First-principles data

phosphorus trifluoride [Ama2], (100) plane strained biaxially by -1.5%
functional: rev-vdW-DF2
remark: doubtful
hole effective mass mh* harmonically averaged over directions: 6.026 m0

MgPb4SSe4 [I4/m], under 3 GPa
functional: DFT-HSE06
relative volume variation: -5.083 %

Ga2Al4Sb5P [P3m1]
functional: GW (G₀W₀@HSE06)
calculated bandgap energy: 0.9 eV

Cr3Co [Pm-3n], uniaxial strain ∥ [001]: +1.6%
functional: PET-OMat-S (machine-learned potential)
atomic volume: 11 Å^3/atom